DFT results

reaction Ir(MeCp)(chd)* → Ir(cyclo[C(CH2)CHCHCHCH])(chd)* + H* on Ir(211) precovered with 7.7 O per nm², 1.82 nm² cell, chd: 1,3-cyclohexadiene; r2SCAN+rVV10//rev-vdW-DF2 (remark: the same calculation in rev-vdW-DF2 missed its lab check on clean surfaces' barriers; an adsorbate's ring lies on the surface, and has nearly left its metal; an adsorbed state may be short-lived); energy barrier for the surface reaction from the adsorbed initial state 0.87 eV
*CH3CH2I → *C2H5 + *I on Mo(110) predosed with oxygen to 10.7 atoms nm⁻², slab cell with a surface area of 1.12 nm²; r2SCAN+rVV10//rev-vdW-DF2 (remark: the same calculation in rev-vdW-DF2 missed its lab check on clean surfaces' barriers; the layer has a lower arrangement that the search missed; the barrier may be too high, as the path starts above the reactants' lowest state; the layer rearranges into a higher form than its reference, and a lower one may exist); energy barrier for the surface reaction from the adsorbed initial state 0.77 eV; reverse E_a relative to isolated adsorbed products 2.35 eV; transition-state destabilization relative to the clean surface, both energies referenced to the gas (positive = less stable) 0.76 eV